Simulation summary

According to r²SCAN, Ga diffusing by the vacancy mechanism in hexagonal TaN (space group P-62m) (on Ta's site, paired with a vacancy of Ta) has a Bader charge on Ga at the saddle point of 1.65 e, a magnetic moment of Ga at the transition state of 0 μ_B, a defect relaxation volume in the saddle-point configuration of -2.0 Å3 and a shortest Ga-N interatomic distance at the saddle point of 2.12 angstrom.